1. SrCoCO2 (P4/mmm): revPBE (remark: doubtful: it includes the strain energy of another functional's geometry) formation energy -0.51 eV per atom